First-principles data

Substitutional Co on the Al site (Co$_{Al}$) in cubic AlP was studied in r2SCAN meta-GGA, where its nearest-neighbor Co-P distance (charge state +1) equals 2.23 Å, its displacement of Co from the lattice site in charge state +1 equals 0.03 Å, its nearest-neighbor Co-P distance (charge state 0) equals 2.27 Å, its displacement of Co from the lattice site in charge state 0 equals 0.01 Å, its nearest-neighbor Co-P distance (charge state -1) equals 2.31 Å and its displacement of Co from the lattice site in charge state -1 equals 0.02 Å.
Within HSE06 hybrid DFT, substitutional Co on the B site (Co$_{B}$) in c-BP is found to have a nearest-neighbor Co-P distance (charge state +1) of 2.13 Å, a displacement of Co from the lattice site in charge state +1 of 0.02 Å, a nearest-neighbor Co-P distance (charge state 0) of 2.11 Å, a displacement of Co from the lattice site in charge state 0 of 0.01 Å, a nearest-neighbor Co-P distance (charge state -1) of 2.11 Å and a displacement of Co from the lattice site in charge state -1 of 0.02 Å.